{"formula": "(110)-oriented Cu2GaInS4 surface", "sg": "I-4", "case": "terminated by CuInS2 over S, from the bulk band edges", "xc": "HSE06", "electron affinity [eV]": 4.21}